First-principles data

α-cristobalite SiO2(101) with 4.9 F per nm², etch step (*O)2SiF2 + HF(g) + H2O(g) → (*O)SiF3 + *OH + H2O(g) (HF breaking the Si-O back bond, with H2O as the proton's relay; once the site has reacted with 1 HF), 1.63 nm² cell by r2SCAN+rVV10 → ΔE_ZPE for the barrier measured from the adsorbed state -0.01 eV, ΔZPE‡ (separated reactants → TS) 0.16 eV, ZPE correction to the co-adsorption energy of the two molecules in the pre-reaction state 0.17 eV, zero-point energy correction to the reaction energy, from separated reactants to separated products 0.10 eV
otherwise H-covered Si(001)-2×1, reaction C2H5* → H* + C2H4(g) (β-hydride elimination; the group's β H atom goes to the Si atom that bore the alkyl) at the two atoms of one dimer (Si-C2H5 and Si-H), 2.36 nm² cell by r2SCAN+rVV10 → ΔZPE‡ -0.16 eV, zero-point correction to ΔE_rxn, to the separated products -0.18 eV
F/Si0.5Ge0.5(100)-(2×1) at a coverage of one F on each dimer atom, etch step (*Ge)(*Si)SiF2 + HF(g) → (*Ge)SiF3 + *SiH (HF breaking the Si-Si back bond; once the site has reacted with 1 F2), at the Si that starts bonded to F at 1.59, F at 1.59, Si at 2.34 and Ge at 2.38 Å, whose 2.34 Å bond breaks, 1.22 nm² cell by r2SCAN+rVV10 (remark: one random arrangement of the alloy) → zero-point vibrational energy (ZPVE) correction to the barrier height from the adsorbed state -0.12 eV, zero-point correction to the barrier measured from the separated reactants -0.04 eV, zero-point energy term in the adsorption energy of the pre-reaction complex 0.08 eV, ZPE correction to the reaction energy (separated reactants → product) 0.04 eV